{"compound": "bixbyite In₂O₃", "system": "complex formed by Al at the In position and N at the O position, charge 0, spin 1/2, on the In site with 6 O at a mean 2.18 Å, about C1 symmetry, nucleus: In with 5 O at 2.14 to 2.29 Å and 1 N at 2.22 Å, 2.22 Å from the atom with the most spin", "method": "PBEsol on HSE06 geometries", "quadrupolar coupling constant C_Q of ¹¹⁵In [MHz]": 101, "integrated spin magnetization in the atom's Voronoi volume [electrons]": -0.004}
{"compound": "wurtzite GaN", "system": "complex formed by Cd at the Ga position and In at the Ga position, charge +1, spin 1, about C1 symmetry, nucleus: In with 4 N at 2.10 to 2.12 Å, part of the defect, 5.15 Å from the atom with the most spin", "method": "PBEsol on HSE06 geometries", "quadrupolar coupling constant C_Q of ¹¹⁵In [MHz]": 65.3, "integrated spin magnetization in the atom's Voronoi volume [electrons]": 0.003}
{"compound": "InGaZnO₄", "space_group": "No. 10", "system": "W at the In position, Ga and Zn ordered in rows, charge +2, spin 1/2, on the In site with 6 O at a mean 2.19 Å, about Ci symmetry, nucleus: In with 6 O at 2.13 to 2.30 Å, 3.34 Å from the atom with the most spin, mean of 2 alike", "method": "PBEsol on HSE06 geometries", "remark": "sensitive to the k-mesh", "quadrupolar coupling constant C_Q of ¹¹⁵In [MHz]": 148, "integrated spin magnetization in the atom's Voronoi volume [electrons]": 0.005}
{"compound": "m-ZrO₂", "system": "In at the Zr position, charge 0, spin 1/2, about C1 symmetry, nucleus: In with 6 O at 2.10 to 2.36 Å, part of the defect, 2.5 Å from the atom with the most spin", "method": "r2SCAN on HSE06 geometries", "remark": "a lower, rearranged state exists", "quadrupolar coupling constant C_Q of ¹¹⁵In [MHz]": 152, "integrated spin magnetization in the atom's Voronoi volume [electrons]": 0.001}